Computed values

* Pb atom dissolved interstitially in amorphous SiO2, for q = +1, averaged over cells with only the lowest-energy site of each counted: r2SCAN (remark: a learned potential made the glass) Bader charge of Pb 0.88 e, net spin moment 1 μ_B
* Cu (space group Fm-3m, cubic), Pb substituting for Cu at the (111) coherent twin boundary: r2SCAN net atomic charge of Pb from Bader analysis, site nearest the fault plane 0.12 e, distance between lead and its closest atom, for Pb on the site nearest the fault plane 2.632 Å, QTAIM charge of Pb at a site remote from the fault 0.13 e, distance between Pb and its closest neighboring atom, far from the fault 2.632 Å, ΔV_rel at a site remote from the fault plane 14.4 Å³
* an extra Pb atom in amorphous InGaZnO4, charge +2, mean over cells: r2SCAN (remark: a learned potential made the glass) Bader charge of Pb at the transition state of migration 1.40 e, total magnetization at the diffusion saddle point 0 μ_B, nearest-neighbour distance of Pb at the migration saddle point 2.21 Å, host strain energy at the saddle point of the hop 4.85 eV
* individual Pb atom on free-standing graphene with a pore-6 defect (six atoms of one ring removed) and 6 N substitutionals on the rim sites, at its adsorption site: r2SCAN+rVV10 Bader charge of Pb 1.13 e, Hirshfeld spin population of Pb, N↑ − N↓ 0.42 μ_B, net spin moment 1.03 μ_B, nearest-neighbor Pb–N distance 2.63 Å